DFT-PBEsol predicts that the band of the antisymmetric Si-Cl stretch of Cl bonded to Si (the lower in wavenumber of 2 such; one mode per cell) at the reacting site after the step O-H* + SiCl4 → O-SiCl3* + HCl on OH-terminated amorphous SiO2 (4.1 OH nm⁻²) (1.5 nm² per periodic cell) (remark: one small patch, and a learned potential made the glass; another conformer than in r2SCAN+rVV10; the product may have lower forms) has an average bond length for the stretching mode of 2.041 Å.

PBEsol on HSE06 geometries gives Ti on Hf's site next to interstitial H in HfO2 (Pca21) (charge 0, spin 1/2, about C1 symmetry, nucleus: Hf with 7 O at 2.04 to 2.23 Å, 3.32 Å from the atom with the most spin) (remark: the electron may be partly the host's own) a spin-up minus spin-down electron count in the atom's Voronoi cell of 0.007 electrons.